According to r²SCAN, Bi incorporated on the vanadium sublattice in VCr₂O₆ [P4₂/mnm, tetragonal] (1 in every 4 substituted) has a M_tot per cell of 20 Bohr magnetons and a max. atomic spin moment m_s of 2.482 Bohr magnetons.